compound	symmetry	system	method	vacuum work function [eV]
LaNiCuGa (11-20)	R3m	6.3 Å film	r2SCAN meta-GGA	3.48
Ru2PtNiAl4 (110)	P4/mmm	8.5 Å film	HSE12	4.95
Ti4Rh5Al	P4/mmm	(101) surface, 8.6 Å film	r2SCAN meta-GGA	3.74
niobium disulfide	P-6m2	nanosheet, 1 layer	DFT-LDA	6.30